DFT results

SCAN predicts that NiSi (Pmmn) (+2.4% biaxial strain in the (100) plane, other dimensions held) has an electronic DOS in a window of about ±0.2 eV centered on the Fermi energy of 0.269 states/eV per atom and a mean magnitude of the group velocity on the Fermi surface of 5.959 10⁵ m/s.
PBE+D3(BJ) predicts that InTaSe$_4$ (P$\bar{6}$m2) (at 0.5 GPa) has an electronic DOS in a window of about ±0.2 eV centered on the Fermi energy of 0.796 states/eV per atom.
rev-vdW-DF2 predicts that SnPtTe$_4$ (P2/m) (+2% uniaxial strain along [010]) has an electronic DOS in a window of about ±0.2 eV centered on the Fermi energy of 0.359 states/eV per atom.
DFT (LDA) predicts that delta-TaN (Fm-3m) (remark: doubtful) has an electronic DOS in a window of about ±0.2 eV centered on the Fermi energy of 0.352 states/eV per atom.
DFT-r2SCAN gives NiTi (P21/m) (-1.5% biaxial strain in the (010) plane) an electronic DOS in a window of about ±0.2 eV centered on the Fermi energy of 0.489 states/eV per atom, a mean magnitude of the group velocity on the Fermi surface of 2.430 10⁵ m/s, a strain-induced change in total energy of 3.509 meV per atom and an average of the two in-plane principal stresses (tension taken as positive) of -3.106 GPa.
DFT-PBEsol gives α-Zr (+1% biaxial strain in the (10-10) plane) an electronic DOS in a window of about ±0.2 eV centered on the Fermi energy of 1.054 states/eV per atom, a mean magnitude of the group velocity on the Fermi surface of 3.315 10⁵ m/s, a strain-induced change in total energy of 2.154 meV per atom and an average of the two in-plane principal stresses (tension taken as positive) of 1.584 GPa.
rVV10 gives Ni$_3$CuAl$_4$ (R$\bar{3}$m) an electronic DOS in a window of about ±0.2 eV centered on the Fermi energy of 0.348 states/eV per atom.
LAK gives Fe7Pt (Im-3m) (on the lattice of Fe7Co) an electronic DOS in a window of about ±0.2 eV centered on the Fermi energy of 0.431 states/eV per atom, a spin polarization near the Fermi level of -49.31 % and a maximum site-projected spin moment of 2.990 μB.
WC gives TiW3CN3 (P3m1) an electronic DOS in a window of about ±0.2 eV centered on the Fermi energy of 0.520 states/eV per atom, a maximum site-projected spin moment of 0.044 μB and a spin polarization near the Fermi level of -9.08 %.
DFT-PBEsol gives Pb2RuTiO6 (I4/m) (on the lattice of Pb2RuSnO6) an electronic DOS in a window of about ±0.2 eV centered on the Fermi energy of 0.299 states/eV per atom, a spin polarization near the Fermi level of -71.37 % and a maximum site-projected spin moment of 1.342 μB.
rVV10 predicts that NbMoTe$_4$ (P$\bar{6}$m2) (-1.5% uniaxial strain along [11-20]) has an electronic DOS in a window of about ±0.2 eV centered on the Fermi energy of 0.561 states/eV per atom, a strain-induced change in total energy of 1.734 meV per atom and an applied uniaxial stress (σ > 0 for tension) of -1.286 GPa.
DFT-PBEsol predicts that MoTl6 (Fm-3m) has an electronic DOS in a window of about ±0.2 eV centered on the Fermi energy of 0.982 states/eV per atom.
PW91 gives Ni$_2$AlAs (Pmc2$_1$) (+1% biaxial strain in the (100) plane) an electronic DOS in a window of about ±0.2 eV centered on the Fermi energy of 0.394 states/eV per atom, a strain-induced change in total energy of 1.116 meV per atom and an average of the two in-plane principal stresses (tension taken as positive) of 1.312 GPa.
DFT-PBE predicts that Ti$_3$Mo$_2$N$_5$ (R$\bar{3}$m) has an electronic DOS in a window of about ±0.2 eV centered on the Fermi energy of 0.496 states/eV per atom.
DFT-PBEsol gives NbC (P-6m2) an electronic DOS in a window of about ±0.2 eV centered on the Fermi energy of 0.802 states/eV per atom, a mean magnitude of the group velocity on the Fermi surface of 3.737 10⁵ m/s and a relative energy (rocksalt phase = 0) of 427.6 meV per atom.
DFT-PBEsol predicts that CoAl$_2$ (Cmmm) has an electronic DOS in a window of about ±0.2 eV centered on the Fermi energy of 0.409 states/eV per atom.